Simulation summary

- barium calcium fluoride BaCa₂F₆ (C2/m): r2SCAN static dielectric constant 6.9